DFT results

elementary step CH₃OH* → CH₃* + OH* on Mo(321) at an F precoverage of 10.8 nm⁻², in-plane cell area 1.11 nm² by harmonic transition-state theory on optB88-vdW//rev-vdW-DF2 (remark: the same calculation in rev-vdW-DF2 missed its lab check on clean surfaces' barriers; a structure isn't fully relaxed) => log10(k_f/s⁻¹) at 200 °C 5.6, log10(k_f/s⁻¹) at 300 °C 7.4, log10(k_f/s⁻¹) at 400 °C 8.7, log10 of the reverse rate constant in s⁻¹ at 300 °C, per site at unit coverages -1.3, log10(reaction probability per collision from the gas) at 300 °C, site blocking by the layer ignored -4.3
a Si vacancy near the interface of HfO2/SiO2 on Si(110), 2.8 Å into the Si from interface 1, the upper (110) face of Si against SiO2, at a site bonded to 4 Si by DFT-HSE06 (remark: one site in one model; a metastable level; includes a wider rearrangement of the stack; not converged with the cell's size; this method missed its lab check; includes rebonding) => vertical charge transition level above the Si VBM (charge +2 → +1) 1.08 eV, lattice relaxation energy following the vertical +2 → +1 transition 1.02 eV, vertical charge transition level above the Si VBM (charge +1 → +2) -0.19 eV, lattice relaxation energy following the vertical +1 → +2 transition 0.24 eV, mass-weighted displacement ΔQ between charge states +2 and +1 15.4 amu^½ Å
rearranged bare-surface C54-TiSi₂(001) with 23.0 F atoms per nm² adsorbed, removal of one surface atom as SiF4(g), surface area of 1.57 nm² per cell by RPBE//r2SCAN+rVV10 (remark: not checked against measurements; a rebuilt layer, which a real surface needn't reach; an upper bound; its electronic state is in doubt; r2SCAN+rVV10's magnetism here may be an artefact) => removal energy at the easiest site found, with any ligands taken from the surface -0.45 eV
amorphous oxide of Ga and Zn in the atomic ratio 5:1, Ga atom (bonded to 5 O at 1.87 to 2.00 Å), sample 4, generated by quenching, no defect introduced by DFT-r2SCAN (remark: such values missed their lab check; a learned potential made the glass; the sign means little, as η is near 1) => NQCC C_Q for Ga-71 7.5 MHz, quadrupolar asymmetry parameter η_Q 0.98
TaF* → Ta* + F* on Si-terminated TaSi₂(101̄2) with 3.9 Cl/nm² precoverage, in-plane cell area 1.53 nm² by RPBE//rev-vdW-DF2 (remark: this method puts whole depositions too far uphill; an adsorbed state may be short-lived) => reaction energy for separately adsorbed reactants and products 1.22 eV
dried a-SiO₂ with strained, exposed Si atoms and 1.4 free OH groups per nm², surface Si atom (bonded to 4 O, and to N of the adsorbate; 1.4 Å below the adsorbate-free surface's top heavy atom) beside intact adsorbed SiH(NMe2)3, adsorbed at a surface density of 0.69 × 10¹⁴ per cm² by r2SCAN+rVV10 (remark: one small patch, and a learned potential made the glass; the surface is metastable, as it has a lower form; at best metastable, as a reacted form is lower) => shortest Si–O bond 1.70 Å, longest Si–O bond length 1.75 Å, bond length between surface Si and adsorbate N 1.95 Å
silver diffusion in bulk face-centered cubic rhodium by DFT-r2SCAN (remark: this method missed its lab check) => vacancy-mediated migration barrier of substitutional Ag on Rh sites, as an Ag–vacancy pair 1.83 eV
Zn₄SeS₃ in P4̄3m, substitutional As on the S site, alloy with ordered site occupancies by DFT-r2SCAN (remark: the spin is unsure) => number of unpaired electrons in the +1 charge state 2, number of unpaired electrons in the 0 charge state 1, number of unpaired electrons in the -1 charge state 0.0, As local moment for q = +1 (PAW sphere) 0.53 μB